We ran DFT (r2SCAN) on the hcp Ru (11-21)[1-100] symmetrical tilt grain boundary containing B (at interstitial sites, 1.19 atoms nm⁻² of solute) and found that its minimum B-Ru internuclear distance is 1.96 Å, its q_Bader(B solute) is -0.06 e and its dilation normal to the GB plane relative to the clean GB is 0.07 Å. We ran DFT (r2SCAN) on Σ3 (112)[1-10] symmetric tilt grain boundary of CsCl-structured RuAl with B in interstitial sites (boundary loaded with 4.59 solute atoms per nm²) and found that its minimum B-Ru internuclear distance is 1.96 Å, its minimum B-Al internuclear distance is 2.09 Å, its q_Bader(B solute) is -0.94 e and its dilation normal to the GB plane relative to the clean GB is 0.35 Å.